Computed values

HSE predicts that a neutral Pt vacancy (VPt) (10-fold site) in HfPt$_2$NiSi$_4$ in Pm, no. 6 (32-atom supercell) has a density of electronic states g(E) within roughly 0.4 eV on either side of the Fermi level of 0.282 states/eV per atom.
PET-OMAD-S (machine-learned potential) predicts that substitutional vanadium on the Mo site in Bi$_2$MoO$_6$ in P4$_2$/mnm, no. 136 (substituted fraction x = 1/4) has a substitution energy E$_{sub}$ of 0.08 eV.
r²SCAN gives the (100) surface of AgZn4 in C2/m (11.8 Å film) a mean NN distance of 2.596 angstrom, a geometric slab thickness excluding atomic radii of 10.18 angstrom and a minimum atomic pair distance r$_{min}$ of 2.519 angstrom.
GGA-PBEsol predicts that the (110) surface of ordered Ba$_{0.25}$Ca$_{0.75}$Se in P4/mmm, no. 123 (film thickness 6.1 Å) has an ionization potential of 4.28 eV.
GGA-PBEsol predicts that substitutional Br on the S site (BrS) (site 1 of 3) in wurtz-stannite copper cadmium tin sulfide (substituted fraction x = 1/16) has a net spin magnetisation per cell of 0.926 μB and a largest local spin magnetic moment μ$_{spin}$ of 0.132 μB.
GGA-PBEsol gives the (010) surface of CeY$_3$S$_6$ in P2$_1$/m, no. 11 (film thickness 5.9 Å) a γ$_{surf}$ of 0.91 J/m^2.
OFR2 gives In4Ga4SeSTe6 in Pm, No. 6 a density of electronic states g(E) within roughly 0.4 eV on either side of the Fermi level of 0.391 states/eV per atom.
optB88-vdW gives a neutral Mg vacancy (VMg) (next to 10 Mg and 2 Y) in Mg$_5$Y in R32, no. 155 (24-atom supercell) a density of electronic states g(E) within roughly 0.4 eV on either side of the Fermi level of 0.652 states/eV per atom.
GAM predicts that Ti$_2$GeN in R$\bar{3}$m, no. 166 has a density of electronic states g(E) within roughly 0.4 eV on either side of the Fermi level of 0.724 states/eV per atom.
r²SCAN gives neutral C in an interstitial position (C$_{i}$) in CoPtPdNi in I$\bar{4}$m2, no. 119 (32-atom supercell) (remark: doubtful) a net spin magnetisation per cell of 26.12 μB.
PET-MAD-S 1.6+D3(BJ) (machine-learned potential) gives CdInAsS in R3m, no. 160 a c$_{44}$ of 17.07 GPa, a ν (Hill average) of 0.349, a longitudinal sound speed in the polycrystalline material of 4.042 km/s, a transverse sound velocity v$_t$ of the polycrystalline aggregate of 1.945 km/s and a θ$_D$ from elastic constants of 218.1 K.
r²SCAN gives the (010) surface of CsTlCu$_2$Cl$_4$ in I222, no. 23 (film thickness 11.9 Å) an ionization potential of 5.39 eV.